Calculated properties

Compound & Symmetry & Case & Theory & Remark & Result \\
\hline
IrNiGeSi & Pmc21 & +2.4% uniaxial strain along [001] & DFT (r2SCAN) & doubtful & strain-induced change in total energy 5.315 meV per atom \\
K2GaBO4 & F-43m & - & hybrid DFT (HSE06) & - & theoretical bandgap energy 5.17 eV \\
Hf2VTiN4 & Cmmm & - & DFT (PBE) & - & E_f -1.53 eV atom⁻¹ \\
luzonite AlGa3As4 & P-43m & - & PBE+D3 & - & directionally averaged hole effective mass (harmonic mean) 0.077 m_0 \\
ordered Mg₀.₂₅Hg₀.₇₅O & No. 6 & - & SevenNet-0+D3(BJ) (machine-learned potential) & without LO-TO splitting & highest-frequency Γ mode without LO–TO splitting 501 cm^-1 \\
ordered W₀.₅Mo₀.₅Se₂ & - & 2D form, on the lattice of WMoS4 & DFT (PBE) & - & EA 3.70 eV \\
Heusler InCo₂Fe & No. 225 & +3% biaxial strain in the (001) plane & DFT (PBE) & - & magnetization M 1.31 μB per atom \\
Cr₂CuK₃O₈ & No. 164 & - & DFT (PBEsol) & - & atomic volume 14.3 A^3/atom \\